Simulation summary

- trigonal PbSi₃C₂Ge₂ (space group P3m1, No. 156): GFN1-xTB (tight binding) bulk modulus 90 GPa
- trigonal InB₃N₄ (space group P3m1, No. 156): SevenNet-l3i5 (machine-learned potential) bulk modulus 231 GPa